When Cu15O8 in #166 is calculated with r²SCAN+U+rVV10 (remark: the magnetic order is undecided), the maximum on-site magnetic moment is 0.08 μ_B, the saturation magnetic polarisation Js is 0.03 T and the absolute spin polarisation at the Fermi level is 63 %.
When Ta5Ba3O15(101) in #127 is calculated with DFT (r2SCAN), the E_surf is 1.05 J/m2.